Calculated properties

InGaZnO4 (amorphous, low density, 5.24 g/cm³), Ga atom (bonded to 4 O; 3.71 Å from the defect) at interstitial H (charge -1; as H on metal; nearest metals In at 1.8 Å, In at 1.9 Å, Zn at 2.6 Å, Ga at 2.8 Å and In at 3.4 Å) by r²SCAN (remark: such values missed their lab check; a learned potential made the glass; usually not the lowest form at this charge; includes a lasting rearrangement of the glass; the sign means little, as η is near 1) → ⁷¹Ga quadrupole coupling constant (C_Q) -12.5 MHz, ηQ 0.91
In-Ga-Zn oxide (amorphous, 2:1:1 metal atomic ratio), Ga atom (bonded to 4 O; 2.79 Å from the defect) at interstitial H (charge -1; as a hydroxyl; nearest metals Zn at 2.5 Å, Zn at 2.6 Å, In at 2.6 Å, In at 2.8 Å and Ga at 2.8 Å) by HSE06 on r2SCAN geometries (remark: such values missed their lab check; a learned potential made the glass; metals trap two of the electrons, and in HSE06 such forms are almost never as stable as charge +1; includes a lasting rearrangement of the glass) → ⁷¹Ga quadrupole coupling constant (C_Q) 26.7 MHz
indium gallium oxide (amorphous, 2 In per 1 Ga), Ga atom (bonded to 4 O; 3.78 Å from the defect) at an O vacancy holding one H (charge -1; as H on metal; the missing O was bonded to 3 In and 1 Ga; nearest metals In at 1.7 Å, Ga at 2.2 Å, In at 2.2 Å, Ga at 2.5 Å and Ga at 3.5 Å) by HSE06 on r2SCAN geometries (remark: such values missed their lab check; a learned potential made the glass; metals trap two of the electrons, and in HSE06 such forms are almost never as stable as charge +1) → ⁷¹Ga quadrupole coupling constant (C_Q) 18.1 MHz
In-Ga-Zn oxide (amorphous, 1:3:2 metal atomic ratio), Ga atom (bonded to 5 O; 3.51 Å from the defect) at an O vacancy (charge +2; the missing O was bonded to 2 In and 1 Zn; nearest metals In at 2.2 Å, In at 2.5 Å, Zn at 2.7 Å, Ga at 3.4 Å and Ga at 3.5 Å) by r²SCAN (remark: such values missed their lab check; a learned potential made the glass; includes a lasting rearrangement of the glass) → ⁷¹Ga quadrupole coupling constant (C_Q) -9.8 MHz, ηQ 0.64
indium gallium oxide (amorphous, 1 In per 5 Ga), Ga atom (with a share of the trapped electrons; neighbours O at 1.98, 2.04, 2.04 and 2.05 Å; nearest metal Ga at 2.56 Å; 1.64 Å from the defect) at an O vacancy (charge 0; the missing O was bonded to 3 Ga; nearest metals Ga at 1.5 Å, Ga at 1.6 Å, Ga at 2.3 Å, In at 3.1 Å and Ga at 3.4 Å) by HSE06 on r2SCAN geometries (remark: such values missed their lab check; a learned potential made the glass) → ⁷¹Ga quadrupole coupling constant (C_Q) -9.7 MHz, ηQ 0.44
amorphous In-Ga-Zn oxide (In:Ga:Zn = 1:1:2), Ga atom (with a share of the trapped electrons; neighbours O at 1.85, 1.85 and 1.87 Å; nearest metal In at 2.56 Å; 2.82 Å from the defect) at interstitial H (charge -1; as a hydroxyl; nearest metals Ga at 2.5 Å, In at 2.7 Å, Ga at 2.8 Å, In at 3.0 Å and Zn at 3.1 Å) by HSE06 on r2SCAN geometries (remark: such values missed their lab check; a learned potential made the glass; the structure isn't a minimum in HSE06; metals trap two of the electrons, and in HSE06 such forms are almost never as stable as charge +1; includes a lasting rearrangement of the glass) → ⁷¹Ga quadrupole coupling constant (C_Q) -8.4 MHz, ηQ 0.33
amorphous form of Ga2O3, Ga atom (with a share of the trapped electrons; neighbours O at 1.92, 1.94 and 1.97 Å; nearest metal Ga at 2.87 Å; 1.43 Å from the defect) at an O vacancy (charge 0; the missing O was bonded to 4 Ga; nearest metals Ga at 1.4 Å, Ga at 2.0 Å, Ga at 2.1 Å, Ga at 2.2 Å and Ga at 3.4 Å) by HSE06 on r2SCAN geometries (remark: such values missed their lab check; a learned potential made the glass) → ⁷¹Ga quadrupole coupling constant (C_Q) -28.0 MHz, ηQ 0.53
indium gallium oxide (amorphous, 1 In per 2 Ga), Ga atom (bonded to 4 O at 1.85 to 1.91 Å), pristine, quenched model 1 by HSE06 on r2SCAN geometries (remark: such values missed their lab check; a learned potential made the glass) → ⁷¹Ga quadrupole coupling constant (C_Q) 15.3 MHz